Computed values

At the GGA-PBEsol level, TiO2:Ge (rutile, 5 Ge_Ti in 8 f.u.) (1 SQS cell, stress = 0) (remark: not checked against measurements) shows an energy with respect to 0.375 rutile TiO2 + 0.625 rutile GeO2 of 65.1 meV per formula unit.